Computed values

Within r2SCAN+rVV10, AgCuAl2Te4 (101) in I-4 (Cu termination above Te, from the bulk band edges) is found to have an electron affinity (EA) of 3.5 eV.